HSE06 on r2SCAN geometries run on InP (space group F-43m) doped with 6.1×10²⁰ cm⁻³ Ca occupying 3.12% of the In sublattice, periodic impurity array (q = 0), undoped r2SCAN+rVV10 latt. params., w/o SOC (remark: not checked against measurements) finished: rigid-band Fermi energy measured downward from the valence band edge of the dopant-free host at matched hole density = 0.182 eV, density of states at the Fermi energy for a rigid-band model of the pristine host with equal hole density = 5.1e+21 per eV per cm³
r2SCAN+rVV10 on rescaled r2SCAN geometries run on TiSi (space group Pnma), interstitial S, under 1 bar each of H2S and H2, if no compound forms (remark: not checked against measurements) finished: log10 of the sulfur solubility (atoms per host atom) at 100 °C = -44.1, log10 of the sulfur solubility (atoms per host atom) at 400 °C = -25.8, log10 of the sulfur solubility (atoms per host atom) at 800 °C = -17.2
rev-vdW-DF2 run on the reaction Hf(NH)Br3* + H* → Hf(NH)Br2* + HBr* on Hf/N-terminated HfN(100) (remark: this method missed its lab check; close to its periodic image, so may depend on the cell's size; freeing the products takes more than this barrier; the path's real top is probably higher; probably too high; only an estimate, as no saddle converged; a reactant or product has no intact minimum) finished: E_a relative to separately adsorbed reactants = 2.88 eV
HISS run on O vacancy with added 2 F near the interface of SiO2 on Si(001) (model 2), 1.4 angstroms inside the SiO2 (amorphous) from interface 1 (remark: one site in one model; shallow levels aren't counted) finished: q for all E_F within the Si band gap = 0.00 e
LAK on r2SCAN geometries run on a-InZnO (In:Zn = 1:2), O atom (bonded to 1 In and 3 Zn; 2.90 Å from the defect) (the lower in coupling of 2 such) at an O vacancy holding two H (charge +2; as one H on metal and a hydroxyl; the missing O was bonded to 1 In and 3 Zn; nearest metals Zn at 1.9 Å, Zn at 2.0 Å, In at 2.2 Å, Zn at 2.2 Å and Zn at 2.8 Å) (remark: such values missed their lab check; a learned potential made the glass; the sign means little, as η is near 1) finished: ¹⁷O quadrupolar coupling constant C_Q = 1.45 MHz
rev-vdW-DF2 run on MoO2(acac)2 adsorbed on Mo(321) precovered with 5.4 Al per nm², 1.67 nm² cell, acac: acetylacetonate (remark: this method missed its lab check on clean surfaces) finished: adsorption energy E_ads (negative = bound) = -6.09 eV
RPBE//r2SCAN+rVV10 run on clean GaAs(110) surface, reaction Sb(CH3)3(g) → Sb(CH3)2* + CH3* (dissociative adsorption; Sb(CH3)2 goes to the As atom and CH3 to the Ga atom) at two top atoms that face each other across a trough (bare Ga and bare As), slab model with a 1.35 nm² lateral cell (remark: r2SCAN+rVV10 missed its lab check on barriers; a higher saddle may lie on the way) finished: surface reaction barrier from the adsorbed reactant, E_act = 1.40 eV, energy of the transition state above the separated reactants = 1.27 eV, reverse barrier height E_b,rev = 0.95 eV
rev-vdW-DF2 run on bare (0001) surface of β-Si3N4, band of the rock of CH3 bonded to C (mixed with the rock of CH3 bonded to N; rock of CH2 bonded to C and N; the highest in wavenumber of 3 such; 2 modes per cell) at the reacting site after the step Hf(NEtMe)4 → Hf(NEtMe)3* + NEtMe*, computational cell 1.5 nm² in area (remark: not checked against measurements; the product may have lower forms) finished: per-cell infrared absorption intensity for light polarized normal to the surface = 5.5 km/mol